Computed values

Crystal  Space group  Method  Mean distance from Mn to its 8 nearest neighbours [Å]  Mean distance from Hf to its 8 nearest neighbours [Å]
Hf2MnAs2  Cm  PBEsol  2.644  2.815